{"compound": "TaWS3Se", "space_group": "P3m1", "method": "LDA", "density of electronic states g(E) within roughly 0.4 eV on either side of the Fermi level [states/eV per atom]": 0.357}